Computed values

* Al3PAs2 in I-4m2, on the lattice of Ga3PAs2: DFT (PBEsol) (remark: without LO-TO splitting) top optical phonon 429 cm-1
* GaZr₄B in P4/mcc: PET-OMAD-S (machine-learned potential) (remark: without LO-TO splitting) top optical phonon 439 cm-1
* CsPo in F4̄3m: DFT (PBEsol) (remark: without LO-TO splitting) top optical phonon 51 cm-1
* MoRuSi in Pnma: PET-OMat-S (machine-learned potential) (remark: without LO-TO splitting) top optical phonon 415 cm-1
* nickel trialuminide in Pmmm: EAM (force field) (remark: without LO-TO splitting) top optical phonon 371 cm-1
* Ti2Ni4ZnAl in P-3m1: SevenNet-0 (machine-learned potential) (remark: without LO-TO splitting) top optical phonon 332 cm-1
* C₁₂H₆Se₆ in C2/c: r2SCAN+D3(BJ) (remark: without LO-TO splitting) top optical phonon 3223 cm-1
* NiPdFe in P6̄m2: EAM (force field) (remark: without LO-TO splitting) top optical phonon 266 cm-1
* CuPdPtFe in F4̄3m: EAM (force field) (remark: without LO-TO splitting) top optical phonon 228 cm-1
* PbBa₃O₅ in P4̄3m: DFT (PBEsol) (remark: without LO-TO splitting) top optical phonon 531 cm-1
* C₈H₆Te₂ in P2₁/c: r2SCAN+D3(BJ) (remark: without LO-TO splitting) top optical phonon 3218 cm-1
* GaAlPSb in P3m1, +2.25% shear strain between [0001] and [11-20]: PET-MAD-S 1.6 (machine-learned potential) (remark: without LO-TO splitting) top optical phonon 414 cm-1
* Li₇Nb in Fm3̄m: HSE06 hybrid DFT (remark: without LO-TO splitting) top optical phonon 360 cm-1
* Mg₆PdCa in P4/mmm: PET-OMAD-S (machine-learned potential) (remark: without LO-TO splitting) top optical phonon 284 cm-1
* Ni12AlSb3 in P4/mmm: SevenNet-0 (machine-learned potential) (remark: without LO-TO splitting) top optical phonon 295 cm-1
* AuCr₄GeC₂ in P6̄m2: SevenNet-0 (machine-learned potential) (remark: without LO-TO splitting) top optical phonon 590 cm-1
* C15 Co₂Zr, biaxially strained by +0.5% in the (001) plane: EAM (force field) (remark: without LO-TO splitting) top optical phonon 376 cm-1
* C8H4N2Se2 in P21/c, at 1 GPa: HSE06+D3 (remark: without LO-TO splitting) top optical phonon 3230 cm-1
* Ag8Al in I4/mmm: DFT (PBEsol) (remark: without LO-TO splitting) top optical phonon 202 cm-1
* TiFe2Si3 in Cmmm: r2SCAN meta-GGA (remark: without LO-TO splitting) top optical phonon 448 cm-1
* Y₄CPb₂ in I4/mmm: DFT (PBEsol) (remark: without LO-TO splitting) top optical phonon 468 cm-1
* Cu₂HfK₂S₄ in C2/m: PET-OMat-S (machine-learned potential) (remark: without LO-TO splitting) top optical phonon 313 cm-1
* Al₂Ta₅C₃ in R3̄m: PET-OMat-S (machine-learned potential) (remark: without LO-TO splitting) top optical phonon 650 cm-1
* In₆NP₄As in P3m1: GFN1-xTB (tight binding) (remark: without LO-TO splitting) top optical phonon 406 cm-1
* distorted-rutile niobium dioxide in I4₁/a: DFT (PBEsol) (remark: without LO-TO splitting) top optical phonon 747 cm-1
* Ta₇Ge in Pm3̄: PET-OMat-S (machine-learned potential) (remark: without LO-TO splitting) top optical phonon 225 cm-1
* Ag₂SrS₂ in I4/mmm: DFT (PBEsol) (remark: without LO-TO splitting) top optical phonon 271 cm-1
* Lu2InSi2 in Immm: DFT (PBEsol) (remark: without LO-TO splitting) top optical phonon 438 cm-1
* Ni₇Ta₂ in C2/m: SevenNet-l3i5 (machine-learned potential) (remark: without LO-TO splitting) top optical phonon 389 cm-1
* InScSe₂O₈ in P3̄m1: MACE-MPA-0 (machine-learned potential) (remark: without LO-TO splitting) top optical phonon 911 cm-1
* Zn₂CdMgSe₄ in I4̄m2: MACE-MPA-0 (machine-learned potential) (remark: without LO-TO splitting) top optical phonon 182 cm-1
* NbMoSnC in P-3m1: PET-OMAD-S (machine-learned potential) (remark: without LO-TO splitting) top optical phonon 631 cm-1